Computed values

| Compound | Symmetry | Theory | Result |
|---|---|---|---|
| ordered Sr₀.₅Ca₀.₅La | P4mm, #99 | r2SCAN | d_NN(La–La) 3.67 Å; d_NN(Ca–Ca) 3.89 Å; d_NN(Sr–Sr) 3.89 Å |
| Ga₃Hf₄Zn | Pmm2, #25 | r2SCAN | average QTAIM charge of Hf 1.38 e; average QTAIM charge of Zn -1.31 e; average QTAIM charge of Ga -1.40 e |
| C16H22STi | P-1 | r2SCAN+rVV10 | energy above the ground-state hull 161 meV per atom; cohesive energy E_c 4.67 eV atom⁻¹; calculated density 1.32 g/cm^3 |
| AsCaI | P2₁/m, #11 | r2SCAN+rVV10 | n(As 4s) per atom summed over filled states 1.8; occupied As 4s band centre relative to E_F -10.63 eV; n(As 4p) per atom summed over filled states 3.8; occupied As 4p band centre relative to E_F -2.78 eV; n(I 5p) per atom summed over filled states 5.7; occupied I 5p band centre relative to E_F -3.49 eV |